rev-vdW-DF2 predicts that the reaction CH2C(O)CHC(O)O* → CH2C(O)CHCO* + O* on Rh(100) has a C-O bond length in the transition state (breaking bond) of 2.13 Å, a ν_imag of the transition state (magnitude, slab frozen) of 296 cm^-1, a net charge on the adsorbate at the saddle point (Bader partitioning) of -1.30 e and a ZPE correction to the forward barrier of -0.07 eV.